First-principles data

Ga7As6Sb (space group I-4m2, no. 119), neutral V_As defect (site 3 of 3), 28-atom cell; PBEsol; calculated energy of the lowest unoccupied state relative to the highest occupied state: 0.000 eV
Pd5Co(100) slab (space group Cmmm, no. 65), 7.6 Å film; LDA (remark: doubtful); spin polarisation near the Fermi level: -51.84 %
CdCaBaAs2 (space group Cmc21, no. 36); PBEsol; heat of formation: -1.00 eV atom⁻¹
InAg2Sr2(101) slab (space group P4/mbm, no. 127), 9.4 Å film; r²SCAN; average nearest-neighbor distance: 2.961 Å; film thickness t from the outermost nuclear positions: 8.876 Å; minimum nearest-neighbour distance: 2.730 Å
ordered SnS1.5Te0.5 (space group P3m1, no. 156), neutral Sn_i defect, 24-atom cell; HSE06+D3(BJ); N(E) within ~0.4 eV of E_F: 0.234 states/eV per atom
rutile GeO2 (space group P42/mnm), W substituting for Ge, 1 in 16; r²SCAN; unit cell dimension a: 4.427 Å; c: 2.898 Å; mean distance between the dopant and its 6 nearest neighbours: 1.987 Å; volumetric strain based on volume per atom: 1.720 %
Al6Co5Fe (space group Cmmm, no. 65); PBEsol; cell volume per atom: 11.3 Å³ per atom
HfZr3Pd2 (space group P4mm); PBEsol; calculated E_gap: 0.00 eV
InZn2Sc3 (space group P4/mmm, no. 123), Ti_Sc defect (8-fold site), 1 in 12; r²SCAN (remark: doubtful); net spin magnetization integrated over the cell: 0.697 μB
In5Zn2Zr4 (space group P2/m, no. 10); PBEsol; Debye temperature from elastic constants: 328.4 K
SnIn6 (space group R-3, no. 148), Pb_Sn defect, 1 in 5; r2SCAN-L (remark: doubtful); N(E) within ~0.4 eV of E_F: 0.524 states/eV per atom
Co2ErSi2 (space group I4/mmm, no. 139); HISS; calculated E_gap: 0.00 eV
ReTl2Cl2Br4(001) slab (space group C2/m, no. 12), 11.8 Å film; PBEsol (remark: not the ground state); net spin moment: 0.33 Bohr magnetons per atom
NiAgAl3 (space group R3m); AM05; N(E) within ~0.4 eV of E_F: 0.503 states/eV per atom
Zn3Cu2Sc2 (space group C2/m, no. 12); PBEsol; B_0: 102 GPa
CuCd2GaS4 (space group Cm), (010) surface, 9.7 Å film; LDA; electron affinity: 4.43 eV
GaMo2C(11-20) slab (space group R3m, no. 160), 6.0 Å film; HSE06; workfunction: 3.85 eV
Mo2Nb2Zr, (001) slab, about 9 Å thick (on the ordered crystal's own axes), with Ta for the outermost Mo; HSE06; calculated E_gap: 0.00 eV
HfWTe2S2 (space group Cm, no. 8); rVV10; N(E) within ~0.4 eV of E_F: 0.573 states/eV per atom; Hill-averaged shear modulus G_H: 21.13 GPa; Hill Young's modulus E_H: 54.20 GPa; highest Γ-point phonon frequency of the simulation cell: 346.3 1/cm; ν_VRH: 0.282
Al4Cu3Mn (space group P4/mmm, no. 123); PBEsol+DMFT; maximum dynamically screened moment of a d shell in the paramagnetic state: 2.523 μB; instantaneous d-shell moment (maximum over sites): 2.916 μB
AgAlGeS4 (space group I-4), neutral Al vacancy, 35-atom cell, from the pure elements; r²SCAN; defect formation energy: 6.48 eV
ordered Cd0.8Hg0.2O(001) slab (space group I4/m, no. 87), 9.4 Å film; SevenNet-0 (machine-learned potential); surface formation energy: 0.47 J/m^2
In3AlN3As (space group Pm), P substituting for As, 1 in 4; r²SCAN (remark: doubtful: the cells may differ in a second way, such as a distortion that only some of them made, so their differences needn't come from the stated change); unit cell dimension a: 5.634 Å; length of lattice vector b: 3.625 Å; c: 6.712 Å; mean distance between the dopant and its 4 nearest neighbours: 2.460 Å; volumetric strain based on volume per atom: -2.341 %
Mg2SiO4(001) slab (space group Fddd, no. 70), 13.5 Å film; HISS; ionization potential: 8.64 eV
Zr4N, (110) slab, about 11 Å thick, with Sn for the outermost Zr; HSE06; workfunction: 4.84 eV
AlCu4Ca2Ge3 (space group P-4m2, no. 115), neutral V_Cu defect (site 3 of 3), 30-atom cell; r2SCAN+SOC; N(E) within ~0.4 eV of E_F: 0.391 states/eV per atom
NbAu2Ag (space group P4/mmm), (110) surface, 8.1 Å film; rMS-RPBEl; calculated E_gap: 0.00 eV
fcc Rh(001) slab, 5.7 Å film; optB88-vdW; workfunction: 5.29 eV; vs observed: Rh (Fm-3m): work function 4.98 eV (thermionic)
ordered Ga0.8Al0.2Sb (space group I-4m2, no. 119), Te_Sb defect (site 1 of 3), 1 in 15; HSE06 (remark: doubtful: it includes the strain energy of another functional's geometry); ΔE_sub: 0.64 eV
Sn3ZnAu3(0001) slab (space group R-3, no. 148), 11.5 Å film; PBEsol; N(E) within ~0.2 eV of E_F: 0.458 states/eV per atom
La2PtAuZn4 (space group Amm2), Co substituting for Pt, 1 in 4; PBEsol; N(E) within ~0.4 eV of E_F: 0.560 states/eV per atom
YB4(101) slab (space group P4/mbm, no. 127), 6.9 Å film; optB88-vdW; workfunction: 4.15 eV; vs observed: YB4 (phase not stated): work function 3.45 eV (1890 K, effective work function, approximate, thermionic emission)